Simulation summary

Crystal & Symmetry & Case & Theory & Remark & Result \\
\hline
monoclinic TaNb3PN3 & Cm & - & MS0 & - & density of electronic states g(E) within roughly 0.4 eV on either side of the Fermi level 0.111 states/eV per atom \\
NiMgO$_{2}$ & P4/mmm, no. 123 & - & PBEsol+SOC & - & density of electronic states g(E) within roughly 0.4 eV on either side of the Fermi level 0.481 states/eV per atom; largest local spin magnetic moment μ$_{spin}$ 0.345 Bohr magnetons; maximum absolute site-resolved orbital moment m$_{orb}$ 0.036 Bohr magnetons \\
Hf2Zr3VN6 & P-62m & - & TM & - & density of electronic states g(E) within roughly 0.4 eV on either side of the Fermi level 0.338 states/eV per atom; spin polarization around the Fermi energy 7.53 %; largest local spin magnetic moment μ$_{spin}$ 0.986 Bohr magnetons \\
HgCdCs$_{4}$Br$_{2}$ & Amm2, no. 38 & - & GGA-PBEsol & - & density of electronic states g(E) within roughly 0.4 eV on either side of the Fermi level 0.407 states/eV per atom; G$_{VRH}$ 3.88 GPa; Young's modulus (Voigt–Reuss–Hill average) 10.05 GPa; maximum phonon frequency at Γ (simulation cell) 108.1 cm^-1; formation energy referenced to the Cmcm phases of Cs$_{2}$HgBr and Cs$_{2}$CdBr -2.076 meV atom⁻¹; ν$_{VRH}$ 0.294 \\
In$_{3}$NPSb & Cm, no. 8 & - & LDA & - & density of electronic states g(E) within roughly 0.4 eV on either side of the Fermi level 0.185 states/eV per atom \\
GaIn4AsN4 & Cm & - & TASK & - & density of electronic states g(E) within roughly 0.4 eV on either side of the Fermi level 0.060 states/eV per atom \\
Al$_{4}$Ga$_{2}$N$_{5}$P & P3m1, no. 156 & - & GGA-PBEsol & - & density of electronic states g(E) within roughly 0.4 eV on either side of the Fermi level 0.074 states/eV per atom \\
NiPd$_{2}$RuGe$_{2}$ & P$\bar{4}$m2, no. 115 & - & LDA & - & density of electronic states g(E) within roughly 0.4 eV on either side of the Fermi level 0.817 states/eV per atom \\
Cd$_{2}$ZnPd$_{6}$V$_{3}$ & Cmmm, no. 65 & - & r²SCAN & doubtful: the cells may be in different spin or electronic states, so their differences needn't come from the stated change & density of electronic states g(E) within roughly 0.4 eV on either side of the Fermi level 0.640 states/eV per atom; maximum phonon frequency at Γ (simulation cell) 246.2 cm^-1; formation energy referenced to the P4/mmm phases of VPd$_{2}$Zn and VPd$_{2}$Cd -7.770 meV atom⁻¹ \\
AlTa$_{2}$TiC$_{2}$ & P6$_{3}$/mmc, no. 194 & on the lattice of TiMo2AlC2 & LDA & - & density of electronic states g(E) within roughly 0.4 eV on either side of the Fermi level 0.260 states/eV per atom \\
SrNbO3 & I4/mcm & - & r2SCAN+rVV10 & - & density of electronic states g(E) within roughly 0.4 eV on either side of the Fermi level 0.258 states/eV per atom \\
NiMnBaAs$_{2}$ & F222, no. 22 & - & r²SCAN & doubtful & density of electronic states g(E) within roughly 0.4 eV on either side of the Fermi level 0.483 states/eV per atom; spin polarization around the Fermi energy 67.78 %; largest local spin magnetic moment μ$_{spin}$ 3.689 Bohr magnetons \\
Cd$_{2}$TlPd$_{6}$Pt$_{3}$ & C2/m, no. 12 & - & SOGGA & - & density of electronic states g(E) within roughly 0.4 eV on either side of the Fermi level 0.841 states/eV per atom \\
AuPt$_{2}$ & Fmmm, no. 69 & - & GGA-PBEsol & - & density of electronic states g(E) within roughly 0.4 eV on either side of the Fermi level 1.117 states/eV per atom; maximum phonon frequency at Γ (simulation cell) 183.8 cm^-1 \\
WRuPtNi & Pmmm & - & WC & - & density of electronic states g(E) within roughly 0.4 eV on either side of the Fermi level 0.857 states/eV per atom \\
TaIr5 & P2/m & - & HSE06 & - & density of electronic states g(E) within roughly 0.4 eV on either side of the Fermi level 0.453 states/eV per atom \\